Calculated properties

Q: What does r2SCAN give for Al3BN3P [#156] (remark: without LO-TO splitting)?
A: The top zone-centre optical mode is 905 1/cm.

Task: estimate the MACE-MPA-0+D3(BJ) (machine-learned potential) result for La2SSeH2 [#164] (remark: without LO-TO splitting).
Answer: top zone-centre optical mode 988 1/cm

Task: estimate the HISS result for B2 cobalt aluminide [#221] ([110]–[001] shear strain: +1.2%) (remark: without LO-TO splitting).
Answer: top zone-centre optical mode 362 1/cm

Q: What does r2SCAN give for Pd3Nb2 [#71] (uniaxial [010] strain of +1.5%) (remark: without LO-TO splitting)?
A: The top zone-centre optical mode is 204 1/cm.

Task: estimate the PET-OMat-S (machine-learned potential) result for HfSi2GeO8 [#35] (remark: without LO-TO splitting).
Answer: top zone-centre optical mode 859 1/cm

Q: What does PBEsol give for Ni6CuNb [#65] (at 2 gigapascals) (remark: without LO-TO splitting)?
A: The top zone-centre optical mode is 285 1/cm.

Task: estimate the PBEsol result for Ag2CaSe2 [#164] (remark: without LO-TO splitting).
Answer: top zone-centre optical mode 190 1/cm

Task: estimate the PBEsol result for Mg2Sr3BaAs4 [#8] (remark: without LO-TO splitting).
Answer: top zone-centre optical mode 275 1/cm